Al2In2As3Sb [No. 42] by DFT-PBEsol => enthalpy of formation -0.24 eV/atom
BaCo3Cu2 [P6/mmm] by TM => density of states N(E) averaged over approximately EF ± 0.2 eV 0.761 states/eV per atom, electron spin polarization in an energy window around EF -64.96 %, maximum site-projected spin moment 1.507 μ_B
GdCoPb5 [P4/mmm], +1% biaxial strain in the (001) plane by DFT-r2SCAN => net magnetic moment μ 1.20 μB/atom
BaFePdP2 [F222], on the lattice of BaFeNiP2 by DFT-r2SCAN => density of states N(E) averaged over approximately EF ± 0.4 eV 0.790 states/eV per atom, Poisson's ratio (Voigt–Reuss–Hill average) 0.279, polycrystalline P-wave velocity 5.006 km s⁻¹, polycrystalline transverse sound velocity 2.770 km s⁻¹, elastic Debye temperature θD 346.6 K